the transition state of the gas-phase reaction Si(CH3)3(N(CH3)2) + SiH(OSiH3)3 → Si(CH3)3(Si(OSiH3)3) + HN(CH3)2 (singlet path; second reactant: a molecular model of a hydride; surface modeled: silica) was studied in ωB97X-D3(BJ), where its magnitude of the imaginary frequency equals 117 cm-1 and its total Hirshfeld charge on the first reactant's atoms equals 0.39 e.